First-principles data

compound	space group	case	functional	remark	result
ordered Hf₀.₂Zr₀.₈C	C2/m	neutral O at an interstitial site (Oᵢ), 30-atom cell, μ_i = μ_i(pure element)	HSE06 hybrid DFT	doubtful: it includes the strain energy of another functional's geometry	defect formation enthalpy ΔH_f 0.6 eV
Rh₃In₄ (0001)	R3̄m	t_film = 7.2 Å	r2SCAN+SOC	-	surface energy γ 1.1 J/m²
MnPtCo2Ni4B8	Cm	-	MACE-MPA-0 (machine-learned potential)	-	Hill shear modulus 87.53 GPa; E_VRH 234.4 GPa; highest Γ-point phonon frequency of the simulation cell 770.3 cm⁻¹; VRH Poisson's ratio 0.339; longitudinal sound speed in the polycrystalline material 6.457 km s⁻¹; transverse sound velocity v_t of the polycrystalline aggregate 3.188 km s⁻¹
Sc₂GaSn₃ (101)	I4₁/amd	t_film = 8.2 Å	r2SCAN meta-GGA	-	WF 3.7 eV
ordered InP₀.₅As₀.₅ (100)	Pca2₁	t_film = 10.9 Å	r2SCAN meta-GGA	-	surface energy γ 0.5 J/m²
Zr₂ZnN (001)	Cmcm	t_film = 6.6 Å	r2SCAN+SOC	-	density of states N(E) averaged over approximately E_F ± 0.2 eV 0.582 states/eV per atom
PdNi₂Ge₂	P1	-	r2SCAN meta-GGA	-	density of states N(E) averaged over approximately E_F ± 0.4 eV 0.409 states/eV per atom
ZnInSn (110)	F4̄3m	t_film = 18.6 Å	HSE06 hybrid DFT	-	density of states N(E) averaged over approximately E_F ± 0.2 eV 0.404 states/eV per atom
MgRh₂Si	P4/mmm	Hg on the Mg site (HgMg), 1 of 8 replaced	optB86b-vdW	-	density of states N(E) averaged over approximately E_F ± 0.4 eV 0.310 states/eV per atom
HfZrCS	P6̄m2	neutral C self-interstitial (Cᵢ), 32-site supercell	MS-PBEl	-	density of states N(E) averaged over approximately E_F ± 0.4 eV 0.248 states/eV per atom
MgZrPdAg (110)	F4̄3m	t_film = 18.6 Å	r2SCAN meta-GGA	-	surface energy γ 1.3 J/m²
Cs₃GaF₆	R3̄	O on the F site (OF), 1 of 24 replaced	PBE0	-	calculated widest band gap in the vicinity of the Fermi level 4.508 eV; calculated electronic gap between occupied and empty levels 4.508 eV; total magnetization of the cell 1 μ_B; largest on-site spin moment 0.840 μ_B
Sr2Ga3	Fdd2	-	PET-OMat-S (machine-learned potential)	-	enthalpy of formation -0.4 eV/atom
VMo₆ (0001)	R3̄m	t_film = 12.6 Å	HSE06 hybrid DFT	doubtful: it includes the strain energy of another functional's geometry	surface energy γ 3.4 J/m²
1T-PdSe₂ (112̄0)	-	t_film = 7.5 Å	r2SCAN+rVV10	doubtful: it includes the strain energy of another functional's geometry	surface energy γ 1.0 J/m²
Rh₃Cu₃Ni₂	Amm2	-	DFT (PBEsol)	-	enthalpy of formation 0.1 eV/atom
Ba₄Ta₂O₉	P6₃/m	In on the Ta site (InTa), 1 of 4 replaced	DFT (PBEsol)	-	total magnetization of the cell 2 μ_B; largest on-site spin moment 0.435 μ_B
Al₅Si	P31m	Sb on the Si site (SbSi), 1 of 12 replaced	r2SCAN meta-GGA	-	density of states N(E) averaged over approximately E_F ± 0.4 eV 0.403 states/eV per atom
Ge₃N₄	I4₁/amd	Pt on the Ge site (PtGe) (6-fold site), 1 of 12 replaced	N12-SX	-	calculated widest band gap in the vicinity of the Fermi level 3.257 eV; calculated electronic gap between occupied and empty levels 3.257 eV
Ca₄PdIn (110)	C2/c	t_film = 14.5 Å	r2SCAN meta-GGA	-	WF 3.3 eV
NiAs-type TiSe	-	-	HSE06 hybrid DFT	-	density of states N(E) averaged over approximately E_F ± 0.4 eV 0.405 states/eV per atom
TiHf5C5N	P2/m	neutral H interstitial, 24-atom cell	r2SCAN-L	-	density of states N(E) averaged over approximately E_F ± 0.4 eV 0.171 states/eV per atom
RbZn4P3	R-3m	neutral P vacancy (4-fold site), 32-atom cell	DFT (PBEsol)	doubtful: the moment doesn't fit the electron count, so bands are partly filled on this k-mesh	total magnetization of the cell 0.556 μ_B; largest on-site spin moment 0.061 μ_B
PbSn2Te3	Immm	-	DFT (PBEsol)	-	cell volume per atom 32 Å3/atom